Computed values

crystal & space group & case & theory & remark & result \\
\hline
Sn$_2$LaO$_6$ & I-42m & - & DFT-r2SCAN & - & formation energy from the elements -2.06 eV per atom \\
Bi$_5$Se$_8$ (001) & F-43m & d$_{slab}$ = 17.9 Å & DFT-r2SCAN & - & average nearest-neighbour interatomic distance 2.760 Å; slab thickness between the outermost nuclei 15.21 Å; smallest interatomic separation 2.678 Å \\
Ni$_2$MnPt$_6$Fe$_3$ & C2/m & - & DFT-r2SCAN & not the ground state & density 15.06 g/cc; average nearest-neighbour interatomic distance 2.639 Å; lattice parameter along the a axis 9.104 Å; lattice parameter b 5.543 Å; lattice constant c 6.615 Å; angle β between the conventional lattice vectors a and c 94.08 ° \\
SnNiSb$_2$ (11-20) & P3m1 & d$_{slab}$ = 4.1 Å & BLYP & - & calculated bandgap energy 0.00 eV \\
Sn$_2$Rh$_2$Sr & P4/nmm & neutral rhodium-on-tin antisite (4-fold site), 30-atom cell, μ$_i$ = μ$_i$(pure element) & DFT-HSE06 & doubtful: it includes the strain energy of another functional's geometry & defect formation enthalpy ΔH$_f$ 1.45 eV \\
IrZr$_2$ & I4/mcm & - & DFT-r2SCAN & - & volume per atom 20.4 A^3/atom \\
HgSbAs (11-20) & R3m & d$_{slab}$ = 3.9 Å & TM & - & work function φ 4.54 eV \\
InZnMg & - & film, in (11-20) orientation,, roughly 9 Å in thickness, outermost In sites occupied by Sn & DFT-r2SCAN & - & density of states N(E) averaged over approximately E$_F$ ± 0.2 eV 0.480 states/eV per atom \\
Co$_{12}$Ir$_3$RuNb$_8$ & R-3m & - & DFT-r2SCAN & - & density of states N(E) averaged over approximately E$_F$ ± 0.4 eV 1.402 states/eV per atom \\
In$_2$Te & P-3m1 & neutral indium-on-tellurium antisite, 54-atom host supercell, In-rich regime & DFT-r2SCAN & doubtful & defect formation enthalpy ΔH$_f$ 0.41 eV \\
Au$_2$Pd$_5$Te & I4/mmm & - & DFT-HSE06 & doubtful: it includes the strain energy of another functional's geometry & formation energy from the elements -0.28 eV per atom \\
Ti$_2$NbHf$_3$C$_6$ & C2/m & neutral titanium monovacancy, 24-atom host supercell & HSEsol & - & density of states N(E) averaged over approximately E$_F$ ± 0.4 eV 0.252 states/eV per atom \\
Na2ZnGe2Se6 & Fmmm & - & DFT-HSE06 & - & lattice parameter along the a axis 11.21 Å; lattice parameter b 11.21 Å; lattice constant c 18.95 Å \\
Hf3ZrSe5Te3 & P1 & Nb substituting for Hf (next to 4 Se and 2 Te), 1 in 6 & DFT-r2SCAN & doubtful: it includes the strain energy of another functional's geometry & substitution energy E$_{sub}$ 2.04 eV \\
Pd$_4$V$_3$Ta & I4mm & - & DFT-r2SCAN & - & density of states N(E) averaged over approximately E$_F$ ± 0.4 eV 0.884 states/eV per atom; enthalpy of mixing ΔH$_{mix}$ from the P4/nmm end members TaPd and VPd 21.75 meV/atom \\
MoW$_4$Nb (010) & Cmm2 & d$_{slab}$ = 13.4 Å & DFT-HSE06 & doubtful: it includes the strain energy of another functional's geometry & surface energy 3.47 J/m² \\
MnAu12Ag3 & P4/mmm & Zn substituting for Ag (site 1 of 2), 1 in 6 & DFT-PBEsol & - & lattice parameter along the a axis 4.102 Å; lattice constant c 15.86 Å; ⟨d$_{NN}$⟩ (dopant site, 12-fold coordination) 2.846 Å; volumetric strain based on volume per atom -0.514 % \\
AgPt$_3$Y$_2$Ge$_4$ & P-4m2 & neutral yttrium-on-platinum antisite (5-fold site), 30-atom cell, μ$_i$ = μ$_i$(pure element) & DFT-r2SCAN & - & defect formation enthalpy ΔH$_f$ 3.08 eV \\
NiRuSi & Pnma & - & DFT-PBEsol & - & transverse sound velocity v$_t$ of the polycrystalline aggregate 3.382 km/s; elastic Debye temperature θ$_D$ 496.4 K \\
Ga$_2$IrCr & Fm-3m & aluminum-for-gallium substitution, 1 out of 16 & DFT-r2SCAN & - & lattice parameter along the a axis 6.077 Å; ⟨d$_{NN}$⟩ (dopant site, 8-fold coordination) 2.632 Å; volumetric strain based on volume per atom -0.185 % \\
Al$_3$In$_3$P$_5$Sb & Pm & tin-for-aluminum substitution (site 3 of 3), 1 out of 6 & DFT-PBEsol & - & substitution energy E$_{sub}$ 1.62 eV \\
RuV$_2$ & Cmcm & - & MACE-MPA-0 (machine-learned potential) & - & Voigt–Reuss–Hill shear modulus 101.6 GPa; Young's modulus E in the Hill approximation 267.3 GPa; ν$_H$ 0.316; longitudinal wave speed c$_L$ in a polycrystal 6.739 km/s; transverse sound velocity v$_t$ of the polycrystalline aggregate 3.495 km/s; elastic Debye temperature θ$_D$ 489.0 K \\
PbFCl-type GdOCl & - & sulfur-for-chlorine substitution, 1 out of 8 & DFT-HSE06 & - & substitution energy E$_{sub}$ 2.97 eV \\
SnAt2 & C2/m & - & rVV10 & - & orientationally averaged effective hole mass (harmonic average) 0.336 mₑ; Voigt–Reuss–Hill shear modulus 7.48 GPa; Young's modulus E in the Hill approximation 19.72 GPa; ν$_H$ 0.317 \\
GaInSSe & P2/m & - & HISS & doubtful & electron effective mass 0.34 mₑ \\
MgCa$_2$Ba (110) & P4mm & d$_{slab}$ = 8.7 Å & optPBE-vdW & doubtful & density of states N(E) averaged over approximately E$_F$ ± 0.2 eV 1.427 states/eV per atom \\
RuWV (100) & P4/nmm & d$_{slab}$ = 6.1 Å & optB88-vdW & - & work function φ 3.84 eV \\
Zn$_2$MgRb$_2$Se$_4$ & C2/m & - & DFT-r2SCAN & - & formation energy from the elements -1.20 eV per atom \\
Sn$_2$Ru & I4/mcm & gold-for-tin substitution, 1 out of 16 & BEEF-vdW & doubtful: it includes the strain energy of another functional's geometry & substitution energy E$_{sub}$ 0.74 eV \\
φ-AgIn2 & I4/mcm & Ti substituting for In, 1 in 16 & DFT-r2SCAN & doubtful & substitution energy E$_{sub}$ 0.62 eV \\
Pt$_3$Rh (111) & Pm-3m & d$_{slab}$ = 4.5 Å & DFT-HSE06 & - & work function φ 5.60 eV \\
GaIrSc (001) & Pnma & d$_{slab}$ = 7.5 Å & PET-OMat-S (machine-learned potential) & - & surface energy 1.65 J/m² \\